amorphous Na2Si2O5, reaction Na-O + HF → Na-F + H-O of one molecule with one Na-O bond, at one 2.23 Å bond picked as typical, with the attacked Na bonded to 5 O, and the leaving O to 1 Si and 3 Na at angles of 97°, 97° and 134° to the bond, before the molecule comes
functional: r²SCAN+rVV10
remark: a learned potential made the glass
net Bader charge of the sodium atom under attack: 0.88 e
atoms-in-molecules (AIM) net charge of the leaving oxygen: -1.62 e